Simulation summary

Task: estimate the HISS result for the boron-phosphorus pair (B_Si–P_Si) in alpha-quartz SiO2 (total magnetic moment 1 μB for q = -1 and 0 μB for q = -2, metastable configuration at q = -1) (remark: one charge is never the lowest (negative U); the pair isn't bound at some charges; such values missed their lab check).
Answer: relaxation energy (charge -1, from the geometry of charge -2) 3.20 eV and relaxation energy (charge -2, from the geometry of charge -1) 3.05 eV

Task: estimate the DD-r2SCAN result for the germanium-silicon pair (Ge_Si–Si_C) in 4H-SiC (at the h site of Si and the k site of C, spin moment 1 μB in charge state +1 and 0 μB in charge state 0) (remark: the same atoms are lower as another defect; such values missed their lab check).
Answer: relaxation energy (charge +1, from the geometry of charge 0) 0.30 eV, Huang Rhys factor (charge +1, from the geometry of charge 0) 4.5, effective phonon energy (charge +1, along the +1/0 configuration coordinate) 57 meV, relaxation energy (charge 0, from the geometry of charge +1) 0.36 eV, Huang Rhys factor (charge 0, from the geometry of charge +1) 4.9 and effective phonon energy (charge 0, along the +1/0 configuration coordinate) 65 meV

Task: estimate the DFT-HSE06 result for the silicon-vacancy pair (Si_As–v_Ga) in GaAs (N↑ − N↓ equivalent to 1 μB at q = -1 and 0 μB at q = -2) (remark: one charge is never the lowest (negative U); such values missed their lab check).
Answer: relaxation energy (charge -1, from the geometry of charge -2) 0.09 eV, Huang Rhys factor (charge -1, from the geometry of charge -2) 7.4, effective phonon energy (charge -1, along the -1/-2 configuration coordinate) 11 meV, relaxation energy (charge -2, from the geometry of charge -1) 0.13 eV, Huang Rhys factor (charge -2, from the geometry of charge -1) 9.3 and effective phonon energy (charge -2, along the -1/-2 configuration coordinate) 13 meV

Q: What does DFT-HSE06 give for C on O's site in monoclinic ZrO2 in P21/c (on the O site with 4 Zr neighbours at a mean 2.21 Å, net spin 1 μB at charge -1 and 0 μB at charge -2) (remark: one charge is never the lowest (negative U); such values missed their lab check)?
A: The relaxation energy (charge -1, from the geometry of charge -2) is 0.92 eV, the Huang Rhys factor (charge -1, from the geometry of charge -2) is 20, the effective phonon energy (charge -1, along the -1/-2 configuration coordinate) is 39 meV, the relaxation energy (charge -2, from the geometry of charge -1) is 0.94 eV, the Huang Rhys factor (charge -2, from the geometry of charge -1) is 20 and the effective phonon energy (charge -2, along the -1/-2 configuration coordinate) is 40 meV.

Q: What does DFT-HSE06 give for La on Al's site next to a vacancy of O in alpha-Al2O3 in R-3c (net spin 1 μB at charge +1 and 0 μB at charge 0) (remark: such values missed their lab check)?
A: The relaxation energy (charge +1, from the geometry of charge 0) is 1.44 eV, the Huang Rhys factor (charge +1, from the geometry of charge 0) is 26, the effective phonon energy (charge +1, along the +1/0 configuration coordinate) is 46 meV, the relaxation energy (charge 0, from the geometry of charge +1) is 1.40 eV, the Huang Rhys factor (charge 0, from the geometry of charge +1) is 25 and the effective phonon energy (charge 0, along the +1/0 configuration coordinate) is 47 meV.

Task: estimate the DFT-HSE06 result for substitutional zirconium on the cadmium site (Zr_Cd) in CdTe (N↑ − N↓ equivalent to 0 μB at q = +2 and 1 μB at q = +1) (remark: such values missed their lab check).
Answer: relaxation energy (charge +2, from the geometry of charge +1) 0.25 eV, Huang Rhys factor (charge +2, from the geometry of charge +1) 17, effective phonon energy (charge +2, along the +2/+1 configuration coordinate) 14 meV, relaxation energy (charge +1, from the geometry of charge +2) 0.25 eV, Huang Rhys factor (charge +1, from the geometry of charge +2) 17 and effective phonon energy (charge +1, along the +2/+1 configuration coordinate) 14 meV

Q: What does DFT-HSE06 give for substitutional lithium on the boron site (Li_B) in c-BP (remark: unreliable, as a larger cell changes the relaxation energy greatly)?
A: The relaxation energy (hole capture at charge -2) is 0.16 eV and the mean phonon energy (hole capture at charge -2) is 81 meV.

Q: What does DFT-HSE06 give for Cu on Si's site in Si2N2O in Cmc21 (net spin 4 μB at charge +1 and 3 μB at charge 0) (remark: such values missed their lab check)?
A: The relaxation energy (charge +1, from the geometry of charge 0) is 0.71 eV, the Huang Rhys factor (charge +1, from the geometry of charge 0) is 11, the effective phonon energy (charge +1, along the +1/0 configuration coordinate) is 49 meV, the relaxation energy (charge 0, from the geometry of charge +1) is 0.76 eV, the Huang Rhys factor (charge 0, from the geometry of charge +1) is 12 and the effective phonon energy (charge 0, along the +1/0 configuration coordinate) is 52 meV.

Q: What does HISS give for the gallium-vacancy pair (Ga_In–v_In) in c-In2O3 (6-fold O-coordinated In site (mean distance 2.18 Å) and 6-fold O-coordinated In site (mean distance 2.19 Å), total magnetic moment 1 μB for q = -2 and 0 μB for q = -3, metastable configuration for q = -2) (remark: one charge is never the lowest (negative U); such values missed their lab check)?
A: The relaxation energy (charge -2, from the geometry of charge -3) is 1.25 eV, the Huang Rhys factor (charge -2, from the geometry of charge -3) is 39, the effective phonon energy (charge -2, along the -2/-3 configuration coordinate) is 29 meV, the relaxation energy (charge -3, from the geometry of charge -2) is 1.34 eV, the Huang Rhys factor (charge -3, from the geometry of charge -2) is 37 and the effective phonon energy (charge -3, along the -2/-3 configuration coordinate) is 33 meV.

Q: What does DFT-HSE06 give for Mg on Al's site next to interstitial H in wurtzite AlN in P63mc (net spin 0 μB at charge 0 and 1 μB at charge -1, in a metastable form at charge -1) (remark: one charge is never the lowest (negative U); from an extrapolated curve; such values missed their lab check)?
A: The relaxation energy (charge -1, from the geometry of charge 0) is 2.10 eV.

Task: estimate the DD-r2SCAN result for substitutional carbon on the oxygen site (C_O) in hexagonal La2O3 in P-3m1 (total magnetic moment 1 μB for q = +1 and 2 μB for q = 0, metastable configuration at q = 0) (remark: one charge is never the lowest (negative U); such values missed their lab check).
Answer: relaxation energy (charge +1, from the geometry of charge 0) 1.20 eV, Huang Rhys factor (charge +1, from the geometry of charge 0) 49, effective phonon energy (charge +1, along the +1/0 configuration coordinate) 20 meV and effective phonon energy (charge 0, along the +1/0 configuration coordinate) 20 meV

Task: estimate the DFT-r2SCAN result for the zirconium-vacancy pair (Zr_Ga–v_Ga) in monoclinic Ga2O3 (4-fold O-coordinated Ga site (mean distance 1.84 Å) and 4-fold O-coordinated Ga site (mean distance 1.84 Å), total magnetic moment 2 μB for q = 0 and 1 μB for q = -1) (remark: it has rearranged away from the named sites; one charge is never the lowest (negative U); from an extrapolated curve; such values missed their lab check).
Answer: relaxation energy (charge 0, from the geometry of charge -1) 0.98 eV and Huang Rhys factor (charge 0, from the geometry of charge -1) 25